Calculated properties

r²SCAN+rVV10 gives Ca on Sb's site in stibnite Sb2S3 in Pnma (on the 4c site with 6 S neighbours at a mean 2.84 Å) a Bader charge of the Ca atom (defect charge +1) of 1.53 e and a Bader charge of the Ca atom (defect charge -1) of 1.53 e.